First-principles data

Crystal; Space group; Case; Functional; Remark; Result
a-InGaO (In:Ga = 1:2); -; Ga atom (bonded to 4 O at 1.80 to 1.90 Å) (the 3rd highest in coupling of 5 such), quenched structure 6, no defects; r2SCAN; "such values missed their lab check; a learned potential made the glass"; "⁷¹Ga quadrupolar coupling constant C_Q 9.4 MHz; electric field gradient asymmetry parameter 0.07"
added La atom in a-SiCN:H (H content 21 at.%); -; q = +2, midgap Fermi level, mean over the most stable site in each supercell; HSE06 on r2SCAN geometries; "not checked against measurements; the glass is a bond-switching model; the guest binds to a flaw of the glass in some cells; the glass settled further in some cells; charge or spin leaves the guest in some cells"; solution energy referenced to the isolated La atom -5.74 eV
gas-phase reaction Ru(acac)2(CO)2 + C6H5OH → Ru(OC6H5)(acac)(CO)2 + Hacac; -; "second reactant: a molecular model of a phenolic hydroxyl; surface modeled: an oxidised carbon mask, or a resist; Hacac: acetylacetone (enol), acac: acetylacetonate"; transition-state theory with Eckart tunneling on r2SCAN-D4//ωB97X-D3(BJ); "not checked against measurements; in ωB97M-V at 300 °C it's limited by the products' separation, so only an upper bound; the new group bends back onto the metal, which a surface may not allow"; "common logarithm of the high-pressure limiting rate coefficient in cm³ molecule⁻¹ s⁻¹ at 100 °C -24.7; common logarithm of the high-pressure limiting rate coefficient in cm³ molecule⁻¹ s⁻¹ at 200 °C -21.3; common logarithm of the high-pressure limiting rate coefficient in cm³ molecule⁻¹ s⁻¹ at 300 °C -19.1; common logarithm of the high-pressure limiting rate coefficient in cm³ molecule⁻¹ s⁻¹ at 400 °C -17.6"
oxygen-doped wurtzite AlN (6.25% of the anion sites) with 2.08% compensating cation vacancies; -; (0001) epilayer, biaxial strain ε_∥ = +2%, cell contents Al47N45O3; r2SCAN+rVV10; the same calculation in HSE06 missed its lab check; calculated bandgap (counting any defect levels) 3.67 eV
NbF4 + GeH3F abstraction channel of the gas-phase NbF5 + GeH3 reaction; -; -; ωB97X-D3(BJ); -; "Hirshfeld partial charge on the Nb atom of the first product 1.03 e; new Ge–F bond length in the second product 1.75 angstrom; Ge–F Mayer bond order in the second product (new bond) 0.92; charge on the germanium centre in the second product by Hirshfeld partitioning 0.41 e"
Cu-site Ru at the Al-terminated θ-CuAl2(001)–BLG coincidence interface; -; one solute atom per 1.08 nm², matched at 3:20 surface cells, rotated by 15°, graphene strained by 3.5% and -0.4%; RPBE+D4; "the same calculation in r2SCAN missed its lab check; an idealized interface, with no sites tried inside the graphene; its dispersion energy is unsure; its electronic state is unsure"; Rice-Wang strengthening energy per solute atom (positive = strengthening, negative = embrittling), solute remaining on the CuAl2 surface 0.02 eV
CuBe; Pm-3m; in tension along [111], other stresses relaxed; r2SCAN; -; "stored elastic energy at 1% elongation 1.0 meV/atom; stored elastic energy at 2.5% elongation 5.7 meV/atom; stored elastic energy at 5% elongation 20.9 meV/atom; stored elastic energy at 7.5% elongation 43.5 meV/atom; stored elastic energy at 10% elongation 71.6 meV/atom"
atomic I adsorbate on the NiAl(100) surface with Al termination; -; -; RPBE//rev-vdW-DF2; the same calculation in rev-vdW-DF2 missed its lab check; "adsorption energy E_ads (negative = bound) -2.86 eV; formation energy referenced to gas-phase HI and H2 -1.82 eV"
a-InGaO (In:Ga = 2:1); -; "O atom (bonded to 2 In and 1 Ga; 3.91 Å from the defect) at an O vacancy holding one H (charge -1; as H on metal; the missing O was bonded to 2 In and 1 Ga; nearest metals Ga at 1.8 Å, In at 2.0 Å, In at 2.4 Å, In at 3.4 Å and In at 3.5 Å)"; r2SCAN; "not checked against measurements; a learned potential made the glass; it may ionize in a larger cell; metals trap two of the electrons, and in HSE06 such forms are almost never as stable as charge +1; includes a lasting rearrangement of the glass; without the cell's charged background, about 0.2 eV higher per unit of positive charge; with the core hole its sign may differ"; "initial-state O 1s core-level binding energy shift relative to the O average in the defect-free film -0.07 eV; initial-state O 1s core-level shift (CLS) from the same atom's binding energy in the pristine structure 0.02 eV"
amorphous In-Ga-Zn oxide (In:Ga:Zn = 1:3:6); -; "Zn atom (bonded to 4 O; 3.78 Å from the defect) at an O vacancy holding one H (charge -1; as H on metal; the missing O was bonded to 1 In, 1 Ga and 2 Zn; nearest metals Zn at 1.9 Å, Zn at 2.0 Å, Ga at 2.0 Å, In at 2.2 Å and Zn at 2.8 Å)"; HSE06 on r2SCAN geometries; "such values missed their lab check; a learned potential made the glass; it may ionize in a larger cell; metals trap two of the electrons, and in HSE06 such forms are almost never as stable as charge +1"; C_Q(⁶⁷Zn) 22.5 MHz
ferroelectric orthorhombic hafnium oxide; -; Y–Sr complex (Y_Hf–Sr_Hf), charge 0, spin 1/2, about C1 symmetry, nucleus: Sr with 8 O at 2.33 to 2.86 Å, part of the defect, 2.47 Å from the atom with the most spin; DD-PBE0 on HSE06 geometries; "a lower, rearranged state exists; the electron may be partly the host's own"; "⁸⁷Sr quadrupole coupling e²Qq/h -87.3 MHz; net spin within the atom's Voronoi cell 0.000 electrons"
N2H4* → 2 NH2* step on Rh(211) bearing an adlayer of 9.4 NH/nm²; -; 1.07 nm² of surface per periodic cell; rev-vdW-DF2; not checked against measurements; surface reaction energy ΔE, each adsorbate in its own cell -1.40 eV
amorphous 2:1:2 indium-gallium-zinc oxide; -; "nearest metal to an H on metal at an O vacancy holding one H (charge -1; with two electrons trapped on metals)"; HSE06 ΔSCF on r2SCAN geometries; "not checked against measurements; a learned potential made the glass; without the cell's charged background, about 0.2 eV higher per unit of positive charge; some sites may ionize in a larger cell; most sites are probably less stable than at charge +1"; "Zn 2p XPS binding-energy shift from the element's average in the defect-free film (mean over 7 Zn-occupied sites) 0.19 eV; minimum Zn 2p core-level binding-energy shift over 7 Zn sites (relative to the Zn mean in the defect-free film) -0.03 eV; Zn 2p binding energy minus its mean over Zn atoms in the defect-free film, highest of 7 sites where the atom in question is Zn 0.54 eV"
Mn in place of Ti at the (101) twin boundary in C54-phase TiSi2; -; coverage of 2.49 solute atoms per nm², with c the longest axis and a the shortest; PBEsol; the functionals differ on the solute's moment; Mn solute magnetic moment 0.54 μB
near-interfacial In_i defect in an a-Al2O3/a-InGa3Zn2O8 stack; -; 5.7 Å into the amorphous InGa3Zn2O8 from interface 2, bonded to 6 O at charge +3, bonded to 1 In + 3 O at charge +1; HSE06; "one site in one model; shallow levels aren't counted"; stable charge state q for any E_F in the a-InGa3Zn2O8 gap 3 e
solid Ir(C5Me5)(cod); -; molecular crystal, space group P21/c, 4 formula units per primitive cell, hypothetical packing copied from the Co analogue; rev-vdW-DF2; "this method missed its lab check on differences between like compounds; melting and decomposition are ignored; this method overstates metal-organics' vapor pressures, on average over tenfold; this functional's sublimation energies depend on the pseudopotentials"; "log10 of the vapor pressure in Pa at 25 °C -2.3; log10 of the vapor pressure in Pa at 75 °C 0.4; log10 of the vapor pressure in Pa at 125 °C 2.4; log10 of the vapor pressure in Pa at 175 °C 3.9; sublimation temperature T_sub at a vapour pressure of 1 mmHg 392 K"
a-InZnO (In:Zn = 1:2); -; "O atom (bonded to 2 In and 2 Zn; to 2 In and 3 Zn without the defect; 2.87 Å from the defect) at an O vacancy holding two H (charge +2; as one H on metal and a hydroxyl; the missing O was bonded to 2 In and 2 Zn; nearest metals In at 2.1 Å, Zn at 2.1 Å, Zn at 2.4 Å, In at 2.8 Å and Zn at 3.0 Å)"; r2SCAN; "not checked against measurements; a learned potential made the glass; without the cell's charged background, about 0.2 eV higher per unit of positive charge; with the core hole its sign may differ"; "initial-state O 1s core-level binding energy shift relative to the O average in the defect-free film 0.10 eV; initial-state O 1s core-level shift (CLS) from the same atom's binding energy in the pristine structure 0.19 eV"
ligand redistribution HfF4(g) + BCl3(g) → HfClF3(g) + BCl2F(g); -; -; ωB97X-D3(BJ); -; "reaction entropy ΔS_r (298 K, 1 bar) 20.4 J/(mol K); zero-point vibrational energy contribution to the heat of reaction 2.0 kJ mol⁻¹"
amorphous phase of ZnSnO3; -; reaction Zn-O + H2O → Zn-OH + H-O of one molecule with one Zn-O bond, lowest identified by screening such bonds; rev-vdW-DF2 on r2SCAN+rVV10 geometries; "barely checked against measurements; a learned potential made the glass; probably about 0.2 eV too low, to judge by coupled cluster on molecules; the search is unsure in glasses with a metal; includes a lasting rearrangement of the glass"; TS energy (relative to the isolated molecule and bare glass) 0.35 eV
HZO (HfZrO4); Pc; Ta–Al complex (Ta_Hf–Al_Zr), polar orthorhombic phase, Hf and Zr in alternate (001) planes, charge +1, spin 1/2, about C1 symmetry, nucleus: Zr with 7 O at 2.04 to 2.48 Å, 2.48 Å from the atom with the most spin; r2SCAN on HSE06 geometries; "hardly checked against measurements for such a metal; a lower, rearranged state exists; the isotropic part is numerically unsure by about 3 MHz; the isotropic part lacks core polarization; in a test radical the isotropic part was over 25% off the all-electron value"; ⁹¹Zr Fermi contact term A_iso 5.68 MHz
bare Co(0001) surface; -; "band of the Co-C stretch of CH bonded to two C and Co (mixed with the motion of the slab's own bonds; one mode per cell) at the reacting site after the step aniline → NHPh* + H* (aniline dissociates at a bond to H), cell covering 0.8 square nanometres"; rev-vdW-DF2; "not checked against measurements; the product may have lower forms"; IR intensity per cell with the field normal to the surface 0.3 km/mol
a-SiO2 with 4.1 surface OH sites per nm²; -; "band of the symmetric Si-O stretch of OH bonded to Si (mixed with the Si-O stretch of OH bonded to Si; one mode per cell), cell covering 1.5 square nanometres"; rev-vdW-DF2; "such values missed their lab check in r2SCAN+rVV10; one small patch, and a learned potential made the glass"; vibrational frequency in the harmonic approximation 872 cm⁻¹
H-covered Ge(110) with one adatom bound to each topmost Ge; -; "etch step (*Ge)(*GeH)GeF2 + H2O(g) → (*Ge)GeF2(OH) + *GeH2 (H2O breaking the Ge-Ge chain bond; once the site has reacted with 1 HF), computational cell spanning 1.36 nm² in the surface plane"; r2SCAN+rVV10; -; "Ge-O distance at the transition state (a bond that the reaction forms) 1.94 Å; Ge-H distance at the transition state (a bond that the reaction forms) 1.91 Å; oxygen–hydrogen separation in the transition state for the bond that breaks 1.13 angstrom; TS bond distance of the Ge–Ge bond cleaved in the reaction 3.55 angstrom; lower limit for the imaginary reaction-coordinate frequency of the activated complex 213 cm⁻¹"
SiH2CH3 adsorbed on Co/Si-terminated CoSi(100) precovered with 3.4 CO per nm²; -; 1.17 nm² cell; rev-vdW-DF2; this method missed its lab check on clean surfaces; "formation energy referenced to gas-phase CH4, SiH4 and H2 -1.14 eV; adsorption energy penalty vs. the clean surface (positive = weaker binding) -0.12 eV"
In2O3 (amorphous); -; In atom (bonded to 6 O at 2.09 to 2.25 Å), quenched structure 7, no defects; r2SCAN; "such values missed their lab check, which had only other elements; a learned potential made the glass"; "C_Q (e²qQ/h) of ¹¹⁵In -118 MHz; electric field gradient asymmetry parameter 0.29"
amorphous 4:1:1 indium-gallium-zinc oxide; -; "In atom (bonded to 6 O; 3.89 Å from the defect) at an O vacancy with one H 4.2 Å away (charge -1; as H on metal; the missing O was bonded to 1 In and 2 Ga; the metals nearest to the vacant site are Zn at 1.7 Å, In at 1.8 Å, In at 2.3 Å, In at 2.4 Å and Ga at 3.5 Å)"; r2SCAN; "not checked against measurements; a learned potential made the glass; metals trap two of the electrons, and in HSE06 such forms are almost never as stable as charge +1; without the cell's charged background, about 0.2 eV higher per unit of positive charge; with the core hole its sign may differ"; "initial-state In 1s core-level binding energy shift relative to the In average in the defect-free film -0.14 eV; initial-state In 1s core-level shift (CLS) from the same atom's binding energy in the pristine structure 0.09 eV"
Si2=N• dangling bond near the Si3N4/polar GaN interfaces; -; 3.3 Å into the amorphous Si3N4 from interface 1, the Ga face, (0001), of GaN against Si3N4, total charge 0, reaction: N• + H2 → N-H + H; RPBE + transition-state theory with a kT/h prefactor; "one path at one site in one model; not checked against measurements"; "log10 of the backward rate constant in s⁻¹, including ZPE correction, at 125 °C 7.9; log10 of the backward rate constant in s⁻¹, including ZPE correction, at 400 °C 10.2"
ZnF2(110) carrying one additional ZnF2 formula unit; -; ligand transfer F* + SiCl2(CH3)2 → Cl* + SiFCl(CH3)2, which hands Cl to the added Zn atom (originally bonded to 5 F), simulation cell with a 1.65 nm² cross-section parallel to the surface; transition-state theory on rev-vdW-DF2//r2SCAN+rVV10; "r2SCAN+rVV10 missed its lab check on barriers; the products lie above the transition state"; "log10 of the rate coefficient in s⁻¹ for crossing the activation barrier from the adsorbed state, 150 °C 8.7; log10 of the rate coefficient in s⁻¹ for crossing the activation barrier from the adsorbed state, 250 °C 9.2; log10 of the rate coefficient in s⁻¹ for crossing the activation barrier from the adsorbed state, 350 °C 9.6"
polar orthorhombic (Pca21) ZrO2 with Ce on 12.5% of the cation sites; -; (111) film at -2% biaxial strain, one quasi-random Zr28Ce4O64 cell, uniform polarization reversal through the tetragonal structure; r2SCAN; "the same calculation in r2SCAN+rVV10 missed its lab check; real films switch at far lower fields"; "ideal coercive field from the steepest point of the switching energy profile, forward 6.6 MV/cm; theoretical intrinsic coercivity from the steepest slope of the polarization-reversal path, backward 4.3 MV/cm"
N-adatom 2×2 surface of Al0.25Ga0.75N(0001), covered with H; -; "reaction Mg(C5H5)2(g) + H* → MgC5H5* + C5H6(g) (exchange with a surface group; the molecule's C atom bonds to the surface group's H atom, and the rest of the molecule stays on the surface) at a surface N adatom, cell cross-section 1.04 nm² parallel to the surface"; HSE06-D3(BJ)//r2SCAN+rVV10; "not checked against measurements; a higher saddle may lie on the way; one random arrangement of the alloy; the saddle covers only a later part of the step; the saddle covers only part of the step"; reverse barrier from the adsorbed products 0.58 eV
polar orthorhombic (Pca21) HfO2 with Ce on 12.5% of the cation sites; -; (001) film with ε_xx = ε_yy = 0% in the film plane, one Hf28Ce4O64 SQS supercell, homogeneous reversal via space group Pbcm, O atoms traversing the cation planes; HSE06 on r2SCAN+rVV10 geometries; not checked against measurements; polarization switching barrier 193.6 meV per formula unit
gas-phase dissociative ionization e⁻ + Co(EtCp)F → CoF⁺ + EtCp + 2 e⁻; -; -; r2SCAN-D4//ωB97X-D3(BJ); not checked against measurements; thermochemical threshold E_th(0 K) 12.33 eV